Simulation summary

BaAu2P4 in Fddd was studied in DFT (PBEsol), where its lowest optical phonon frequency at Γ (imaginary shown as negative) equals 16.82 cm^-1.